DFT results

With HSE, we obtain for a lithium–oxygen defect pair (LiAl–ON) in 2H-aluminium nitride (charge +1, spin 1, about Cs symmetry, nucleus: Li with 1 O at 1.94 Å and 3 N at 1.98 to 2.17 Å, part of the defect, 2.17 Å from the atom with the most spin) a smallest-magnitude principal component of the ⁷Li HFC tensor of -0.69 MHz, a ⁷Li A-tensor eigenvalue with the second-largest absolute value of 1.74 MHz and a ⁷Li A-tensor eigenvalue with the largest absolute value of -4.65 MHz.